Calculated properties

γ-Zn3P2O8 [P21/c], +2% uniaxial strain along [010], other dimensions held / PBEsol / electron effective mass m* 0.43 m₀
wolframite-type MgWO4, biaxially strained by -0.8% in the (100) plane / AM05 (remark: doubtful: the differences between the cells may be largely numerical noise or rounding) / electron effective mass m* 2.12 m₀
LaAlO3 [I4/mcm, #140], +4.5% shear deformation between [110] and [001] / r²SCAN / electron effective mass m* 0.65 m₀
ordered Mg0.25Cd0.5Zn0.25Te [I-4, #82], (001) plane strained biaxially by +1%, remaining dimensions unchanged / PBE / electron effective mass m* 0.09 m₀
hexagonal CdS / WC / electron effective mass m* 0.11 m₀; vs measured: electron mass 0.21 m_e (average weighted mass)
Pb2TiSnO6 [P4mm, #99] / PBEsol+U / electron effective mass m* 0.41 m₀
2H-SiC [P63mc], +2.4% biaxial strain in the (10-10) plane, other dimensions held / AM05 / electron effective mass m* 0.36 m₀; vs measured: unstrained SiC (α, wurtzite, P63mc): electron mass 0.6 m_e
Li2SO3 [Cc, #9] / LDA (remark: doubtful) / electron effective mass m* 1.34 m₀
ordered Na0.5Li0.5TaO3 [R3, #146] / PBE / electron effective mass m* 0.91 m₀
InAlO3 [R32] / PBE / electron effective mass m* 0.25 m₀
SiTeO4 [Cmmm] / PBEsol (remark: doubtful: the gap is so narrow that the bands may be inverted) / electron effective mass m* 0.96 m₀
ordered InP0.5As0.5 [Pmn21, #31] / SCAN / electron effective mass m* 0.04 m₀
MgZn2O3 [Cm, #8] / PBE / electron effective mass m* 0.22 m₀
Bi2OSCl2 [P-4m2, #115] / LDA / electron effective mass m* 0.27 m₀
TiGeN2O [Cc, #9] / WC (remark: doubtful) / electron effective mass m* 2.17 m₀
ScAlZrO5 [Amm2, #38], at 6 GPa / MS2 / electron effective mass m* 2.22 m₀
CdSnS2 [R3m] / r²SCAN+rVV10 / electron effective mass m* 0.39 m₀
ordered W0.75Mo0.25Se2 [P-6m2, #187], uniaxial strain ∥ [11-20]: +1% / r²SCAN+rVV10 (remark: doubtful) / electron effective mass m* 0.57 m₀
ordered Ba0.5Sr0.5TiO3 [P4/mmm, #123] / PBE / electron effective mass m* 0.59 m₀
ordered GaTe0.25Se0.75 [P3m1, #156], uniaxial strain ∥ [11-20]: -1.2% / PBE+D3(BJ) / electron effective mass m* 0.10 m₀
Rb2PbSnCl6 [P4/mmm] / PBE / electron effective mass m* 0.25 m₀
HfGe2SiO8 [P2, #3] / SCAN / electron effective mass m* 0.39 m₀
B3N2Sb [P31m, #157] / rev-vdW-DF2 / electron effective mass m* 0.31 m₀
Pb2HfSnO6 [P4/mmm] / LDA / electron effective mass m* 0.27 m₀
BiSb3Se3Te3, nanosheet, ε_biax = -1.2% in plane / PBEsol / electron effective mass m* 0.10 m₀
In4Ga2P3As3 [Cm, #8], biaxially strained by -1.5% in the (001) plane / SCAN / electron effective mass m* 0.06 m₀
Mg5ZnO6 [C2/m, #12] / GLLB-SC / electron effective mass m* 0.41 m₀
matlockite-type SrFBr [P4/nmm, #129], uniaxial strain ∥ [110]: -2% / PBE+D3(BJ) / electron effective mass m* 0.33 m₀
Cd2ZnSeTe2 [P3m1, #156], biaxially strained by +1.5% in the (0001) plane / PBE / electron effective mass m* 0.07 m₀
Y6InAlN8 [C2/m] / LDA (remark: doubtful) / electron effective mass m* 0.29 m₀
YScGaN3 [Imm2, #44] / BLYP / electron effective mass m* 0.42 m₀
Rb4SnS4 [P-43m, #215] / PBE / electron effective mass m* 0.42 m₀